Calculated properties

Formula & Case & Method & Ta–C distance for the bond formed in the reaction, in the product [Å] \\
\hline
α-cristobalite SiO2(101) with 4.9 single Si-OH groups per nm² & reaction O-TaCl4* + BEt3 → O-TaEtCl3* + BEt2Cl (ligand swap with a co-reactant; following O-H* + TaCl5 → O-TaCl4* + HCl; the grafted Ta is bonded to one O and one OH of the surface), 1.63 nm² supercell & r²SCAN+rVV10 & 2.13 \\